Computed values

Compound & Symmetry & System & Theory & DOS near E$_F$ (about ±0.2 eV) [states/eV per atom] \\
\hline
(101)-oriented tetragonal Al$_4$Mo$_2$Sc surface & I4/mmm & film thickness 8.2 Å & DFT-HSE06 & 0.313 \\